DFT results

Crystal  System  Functional  Remark  Result
hydroxylated monoclinic HfO2(-111), with 2.3 terminal OH and 2.3 bridging OH per nm², then modified (OH replaced by F: 3.1 per nm²)  recoil ejection of HfF from the surface, kick along the outward normal to the group HfF as a whole, which has 5 Hf-O and 1 Hf-F bonds to the surface and whose Hf lies 1.85 Å below the highest atom, 1.31 nm² cell at 0 K  r²SCAN  not checked against measurements  rigid separation energy of neutral HfF from the surface (no atoms relaxed) 20.57 eV
α-cristobalite SiO2(101) with 4.9 F per nm², then modified (O replaced by 2 F: 0.6 per nm²)  recoil ejection of Si from the surface, kick along the outward normal to the Si atom and not to its ligands, which has 2 Si-O and 2 Si-F bonds to the surface or its ligands and lies 1.00 Å below the highest atom, 1.63 nm² cell at 0 K  HSE06 on r2SCAN geometries  not checked against measurements  single-point removal energy of neutral Si with no geometry optimization 22.75 eV
non-crystalline Al<sub>2</sub>O<sub>3</sub> with OH, rearranged, then with added HCl at an areal density of 7.2 nm⁻²  recoil ejection of HCl from the surface, kick along the outward normal to the group HCl as a whole, which has no covalent bonds to the surface and whose Cl is outermost, 1.11 nm² cell at 0 K  r2SCAN+rVV10 on r2SCAN geometries  not checked against measurements; a learned potential made the glass  rigid separation energy of neutral HCl from the surface (no atoms relaxed) 0.47 eV
hydrogen-terminated silicon (111) surface (one H per topmost atom) after replacing 5.2 hydrogen atoms per square nanometer with iodine  recoil ejection of I from the surface, kick along the outward normal to the I atom, which has 1 I-Si bond to the surface and is outermost, 1.15 nm² cell at 0 K  PBEsol on r2SCAN geometries  the same calculation in r2SCAN missed its lab check on differences between elements' cohesive energies  single-point removal energy of neutral I with no geometry optimization 3.07 eV